Computed values

Calculations on the reaction P=O + NH3 → P(NH2)-OH of one molecule with one P=O bond in BPSG dielectric containing three boron and two phosphorus atoms per 14 silicon atoms (represented by Si28B6P4O75) (mean over 3 typical bonds) with r2SCAN on r2SCAN+rVV10 geometries (remark: barely checked against measurements; the glass is a bond-switching model; probably about 0.2 eV too low, to judge by coupled cluster on molecules) yield a transition-state energy relative to the gas-phase molecule and pristine glass of 1.65 eV.

With r2SCAN+rVV10, we obtain for the reaction Si-O + HCl → Si-Cl + H-O of one molecule with one Si-O bond in SiO2 glass (at one 1.62 Å bond picked as typical, with the attacked Si bonded to 4 O, and the leaving O to 2 Si at an angle of 140° to the bond) (remark: barely checked against measurements; a learned potential made the glass; probably about 0.2 eV too low, to judge by coupled cluster on molecules; the attacked bond doesn't fully break) a transition-state energy relative to the gas-phase molecule and pristine glass of 1.53 eV and a barrier to reaction from the molecule's energetically most favourable state beside the bond of 1.96 eV.

Calculations on the reaction O-H* + HBpin → O-B(pin)* + H2 (HBpin = pinacolborane) on amorphous Al2O3 with 7.2 OH per nm² (1.11 nm² cell) with rev-vdW-DF2//r2SCAN+rVV10 (remark: r2SCAN+rVV10 missed its lab check on barriers; a higher saddle may lie on the way; one patch of a glass that a learned potential made; other bonds change too; the slab has a lower form) yield a saddle-point energy relative to the isolated reactants of -0.35 eV.

With rev-vdW-DF2//r2SCAN+rVV10, we obtain for the reaction HfCp2Cl2 → C10H9Cl2Hf* + H* (by C-H scission; HfCp2Cl2 = dichlorobis(cyclopentadienyl)hafnium) at a full inhibitor layer of acetylacetone (enol) (bound by Hacac → C5H7O2* + ½ H2; 2.5 per nm²), less one molecule per cell, on clean Ru(0001) (1.57 nm² cell) (remark: not checked against measurements) a saddle-point energy relative to the isolated reactants of 0.01 eV, an activation energy Ea referenced to the adsorbed state of 0.90 eV, an ETS(inhibited) − ETS(uninhibited), each at its best site of 1.62 eV and a reaction energy with the products still adsorbed, referenced to the separated reactants of -0.29 eV.

With optB88-vdW//r2SCAN+rVV10, we obtain for the reaction [C2H3O2]* + Ru(chd)(CO)3 → [C2H3O2]Ru(chd)(CO)2* + CO (Ru(chd)(CO)3 = tricarbonyl(1,3-cyclohexadiene)ruthenium) at a full inhibitor layer of acetic acid (bound by AcOH + NH2* → C2H3O2* + NH3; 4.3 per nm²), less one molecule per cell, on amorphous Si3N4 film surface with NH2 and NH site densities of 4.3 and 4.3 nm⁻², respectively (1.16 nm² cell) (remark: not checked against measurements; from a constrained structure, not a true saddle; its edge-sharing tetrahedra may be unusually reactive; one patch of a glass that a learned potential made; the slab has a lower form) a saddle-point energy relative to the isolated reactants of 0.90 eV and an activation energy Ea referenced to the adsorbed state of 1.87 eV.

With rev-vdW-DF2//r2SCAN+rVV10, we obtain for the reaction [O]* + HfCp(NMe2)3 → NMe2* + [O]Hf(C5H5)(NMe2)2 (HfCp(NMe2)3 = (cyclopentadienyl)tris(dimethylamido)hafnium) at a full inhibitor layer of butanoic acid (bound by nPrCOOH → C4H7O* + O* + ½ H2; 4.0 per nm²) on clean W(110) (1.48 nm² cell) (remark: not checked against measurements; from a constrained structure, not a true saddle) a saddle-point energy relative to the isolated reactants of 3.39 eV and an activation energy Ea referenced to the adsorbed state of 4.27 eV.

With rev-vdW-DF2//r2SCAN+rVV10, we obtain for the reaction Mo(PhEt)2 → C16H19Mo* + H* (by C-H scission, on the surface's metal atoms; Mo(PhEt)2 = bis(ethylbenzene)molybdenum) at a full inhibitor layer of butanethiol (bound by BuSH → C4H9S* + ½ H2; 5.6 per nm²) on bare TiN(100) surface (1.78 nm² cell) (remark: not checked against measurements; a structure isn't fully relaxed; from a constrained structure, not a true saddle; the inhibitors move aside, over an unknown barrier; the reference layer relaxed to a lower form) a saddle-point energy relative to the isolated reactants of 4.16 eV and an ETS(inhibited) − ETS(uninhibited), each at its best site of 3.98 eV.

Calculations on the reaction [C4H9S]* + MoCl5 → Cl* + [C4H9S]MoCl4 at a full inhibitor layer of butanethiol (bound by BuSH → C4H9S* + ½ H2; 6.1 per nm²), less one molecule per cell, on clean Cu(111) (1.48 nm² cell) with optB88-vdW//r2SCAN+rVV10 (remark: not checked against measurements; the top may be a constrained point on the way into the layer) yield a saddle-point energy relative to the isolated reactants of -1.14 eV.